Simulation summary

rutile TiO2 (space group P42/mnm), Ir on Ti's site, charge +1, spin 1, about D2h symmetry, nucleus: Ir with 6 O at 1.91 to 1.97 Å, part of the defect and with the most spin / PBEsol on HSE06 geometries (remark: transition-metal guests' couplings missed their lab check; much of the isotropic part may be the PAW potential's error; the PAW potential made test molecules' isotropic parts too large; the orbital term is left out, and may be large; the isotropic part lacks core polarization) / ¹⁹³Ir isotropic hyperfine parameter a -46.5 MHz